RuRh2Pt (I4/mmm) | DFT (PBEsol) | softest optical mode frequency at q = 0 (negative if unstable) 168.7 cm^-1